First-principles data

formula; space group; case; functional; surface energy [J/m²]
Sr2Zn6Ga3; P-62m; (10-10) surface, 13.3 Å film; r²SCAN; 0.76